With LDA on PBEsol geometries, we obtain for randomly placed interstitial O atoms in TiSi2 [Cmcm] (3.0 per 100 lattice sites) a density of states at the Fermi level of 0.31 states/(eV atom).
Calculations on La(Y) in cubic Y2O3 [Ia-3] (at the 8a Wyckoff position with 6 O nearest neighbours, average distance 2.28 Å) with HSE06 hybrid DFT (remark: less sure for a partly filled d or f shell; the carriers may be the host's own; a charge may not be stable; the host's gap may be too narrow) yield an ε(0/-) − E_v of 5.33 eV and an E_c − ε(0/-) of 0.32 eV.